Computed values

rev-vdW-DF2 predicts that WMoO6 in Pm has a computed widest gap near the Fermi level of 1.367 eV and a computed gap between filled and empty levels of 1.367 eV.